First-principles data

Q: What does rev-vdW-DF2 give for the elementary step AlH(CH₃)* + * → Al(CH₃)* + H* on Ni₂Al₃(101̄1) with Al termination (remark: this method missed its lab check)?
A: The forward barrier E_a,fwd, referenced to the adsorbed reactant is 0.25 eV.

Task: estimate the RPBE//rev-vdW-DF2 result for the reaction Al(CH₂CHCH₂)* → Al* + CH₂CHCH₂* on Al-terminated NiAl(100) (remark: the saddle has no imaginary mode on a rigid slab; the barrier may be too low, as DFT didn't follow the whole path; the top lies below the separated reactants or products).
Answer: forward barrier E_a,fwd, referenced to the adsorbed reactant -0.01 eV